First-principles data

Formula; Space group; System; Functional; Remark; Result
triclinic Ge₄SeS₃; P-1; Mo incorporated on the Ge sublattice, an ordered alloy, on the 2i site with 3 S neighbours at a mean 2.44 Å; r²SCAN+rVV10; -; "shortest Mo–S bond length, q = -2 2.43 angstrom; molybdenum displacement from the lattice site in the -2 charge state 0.86 angstrom"
CdI2-type hafnium disulfide; -; Mo incorporated on the Hf sublattice; r²SCAN+rVV10; this charge state isn't settled; "shortest Mo–S bond length, q = +2 2.29 angstrom; molybdenum displacement from the lattice site in the +2 charge state 0.37 angstrom; shortest Mo–S bond length, q = +1 2.25 angstrom; molybdenum displacement from the lattice site in the +1 charge state 0.29 angstrom; shortest Mo–S bond length, q = 0 2.46 angstrom; molybdenum displacement from the lattice site in the 0 charge state 0.01 angstrom"